DFT results

ωB97M-V/SMD//B3LYP-D4 run on aqueous-phase H3PO4 attack that cleaves the Hf–O bond of the Hf-silicate model cluster Hf(OH)3-OSi(OH)3, 3 additional explicit H₂O, etchant at 1 mol L⁻¹, path starting with binding of the new group at the metal center (remark: this method missed its lab check; includes the metal's uptake of water; the metal may hold too few waters; forms with a further bridge, which can be much lower, were left out) finished: electronic energy of the product complex relative to the isolated reactants = -147.5 kJ/mol
ωB97M-V/SMD//B3LYP-D4 run on aqueous cleavage of the Si-O bond of Si(OH)2F-OSi(OH)3 (a cluster model of SiO2) by water (helped by acetic acid), 3 additional explicit water molecules, 1 M etchant, associative mechanism (remark: this method missed its lab check) finished: electronic energy of the product complex relative to the isolated reactants = -49.9 kJ/mol
ωB97M-V/SMD//B3LYP-D4 run on H3O⁺-assisted aqueous reaction of HF with the low-k SiOCH model cluster Si(CH3)(OH)2-OSiH3 that breaks the Si–O bond, 3 additional explicit water molecules, 1 M preassociated etchant, associative pathway (remark: this method missed its lab check) finished: electronic energy of the product complex relative to the isolated reactants = -56.8 kJ/mol
ωB97M-V/SMD//B3LYP-D4 run on the aqueous cleavage of the Si-Si bond of Si(OSiH3)3-SiH3 (a cluster model of silicon under its native oxide) by HF, 3 further explicit waters, etchant at 1 mol/L, associative path (remark: this method missed its lab check) finished: electronic energy of the product complex relative to the isolated reactants = -152.1 kJ/mol
ωB97M-V/SMD//B3LYP-D4 run on breaking of the Si-N bond of the SiN_x model cluster SiF3-N(SiH3)2 by the H3PO4/H3O⁺ pair in water, 3 additional explicit water molecules, 1 M preassociated etchant, associative pathway (remark: this method missed its lab check) finished: electronic energy of the product complex relative to the isolated reactants = -79.7 kJ/mol
ωB97M-V/SMD//B3LYP-D4 run on Si–Si bond scission by HF2⁻ in water for the silicon model cluster SiH2(OH)–Si(SiH3)3, 3 additional explicit water molecules, 1 M etchant, associative mechanism (remark: this method missed its lab check) finished: electronic energy of the product complex relative to the isolated reactants = -161.8 kJ/mol
ωB97M-V/SMD//B3LYP-D4 run on HF-mediated Ga–P bond scission in the GaP model cluster Ga(OH)2(H2O)-PH2 in water, 2 additional explicit H₂O, etchant at 1 mol L⁻¹, path starting with binding of the new group at the metal center (remark: this method missed its lab check; includes the metal's uptake of water; the metal may hold too few waters) finished: electronic energy of the product complex relative to the isolated reactants = -71.5 kJ/mol
ωB97M-V/SMD//B3LYP-D4 run on the aqueous cleavage of the Si-Ge bond of Si(GeH3)(OH)2-GeH3 (a cluster model of SiGe) by water (helped by NH3), 3 further explicit waters, etchant at 1 mol/L, associative path (remark: this method missed its lab check) finished: electronic energy of the product complex relative to the isolated reactants = -135.8 kJ/mol
ωB97M-V/SMD//B3LYP-D4 run on H3PO4-induced scission of the Ge–O linkage of GeH3-OH in the aqueous phase, 3 additional explicit water molecules, 1 M etchant, associative mechanism (remark: this method missed its lab check; a structure keeps a stray imaginary mode) finished: electronic energy of the product complex relative to the isolated reactants = -56.3 kJ/mol
ωB97M-V/SMD//B3LYP-D4 run on HF-mediated In–P bond scission in the InP model cluster InCl2(H2O)-PH2 in water, 3 additional explicit H₂O, etchant at 1 mol L⁻¹, path starting with binding of the new group at the metal center (remark: this method missed its lab check; includes the metal's uptake of water; the metal may hold too few waters) finished: electronic energy of the product complex relative to the isolated reactants = -53.7 kJ/mol
ωB97M-V/SMD//B3LYP-D4 run on reaction of the SnO2 model cluster Sn(OH)3-OSn(OH)3 with two molecules of HF in water that breaks the Sn–O bond, 3 additional explicit water molecules, 1 M preassociated etchant, incoming ligand binds to the metal first (remark: this method missed its lab check; includes the metal's uptake of water; the metal may hold too few waters; forms with a further bridge, which can be much lower, were left out) finished: electronic energy of the product complex relative to the isolated reactants = -209.9 kJ/mol
ωB97M-V/SMD//B3LYP-D4 run on the aqueous cleavage of the Si-O bond of Si(OH)2F-OSi(OH)3 (a cluster model of SiO2) by HF with H3PO4, 3 further explicit waters, etchant at 1 mol/L, its parts already together, associative path (remark: this method missed its lab check) finished: electronic energy of the product complex relative to the isolated reactants = -69.6 kJ/mol
ωB97M-V/SMD//B3LYP-D4 run on aqueous cleavage of the Si-O bond of SiF3-OGe(OH)3 (a cluster model of SiGe's oxide) by water (helped by H3PO4), 3 additional explicit water molecules, 1 M etchant, associative mechanism (remark: this method missed its lab check) finished: electronic energy of the product complex relative to the isolated reactants = -39.4 kJ/mol
ωB97M-V/SMD//B3LYP-D4 run on HF-mediated Si–Ge bond scission in the SiGe model cluster Si(GeH3)F2-GeH3 in water, 3 additional explicit water molecules, 1 M etchant, associative mechanism (remark: this method missed its lab check) finished: electronic energy of the product complex relative to the isolated reactants = -133.7 kJ/mol
ωB97M-V/SMD//B3LYP-D4 run on breaking of the Si-N bond of the SiN_x model cluster Si(NH2)2F-NHSiH3 by the H3PO4/H3O⁺ pair in water, 3 additional explicit water molecules, 1 M preassociated etchant, associative pathway (remark: this method missed its lab check) finished: electronic energy of the product complex relative to the isolated reactants = -208.4 kJ/mol
ωB97M-V/SMD//B3LYP-D4 run on Si–O bond cleavage in Si(OSiH3)3-OH (a cluster model of SiO2) by aqueous NH2OH attacking through its O atom, 3 additional explicit water molecules, 1 M etchant, associative mechanism (remark: this method missed its lab check) finished: electronic energy of the product complex relative to the isolated reactants = -21.3 kJ/mol